{"compound": "Cmc21 WP2(010) on I41/amd GdVO4(110)", "method": "r²SCAN+rVV10", "closest atomic contact across the interface [Å]": 1.65, "interfacial dipole [eV]": 0.28}
{"compound": "film of NiAl(110) on antifluorite-structured Na2O(110)", "method": "r²SCAN+rVV10 with HSE06 band edges", "electron barrier height [eV]": 0.21}